Calculated properties

* Zn2ScInAl2O8 in C2/m: AM05 calculated E_gap 2.8 eV
* (11-20) ordered In0.5Al0.5P0.5Sb0.5 surface in #160, thickness t = 4.3 Å: revTPSS calculated E_gap 1.8 eV